Calculated properties

Formula; Symmetry; System; Theory; E_vac − EF [eV]
FeSi-type RuSi; P213; (001) surface, 4.7 Å film; LAK; 4.4
NiCo; Fd-3m, no. 227; (001) facet, thickness t = 6.9 Å; PBEsol; 4.9
NiLiSSe; P3m1, no. 156; (11-20) facet, thickness t = 6.9 Å; PBEsol; 4.9
TiWAl4; Amm2; (010) surface, 3.9 Å film; r2SCAN+SOC; 4.3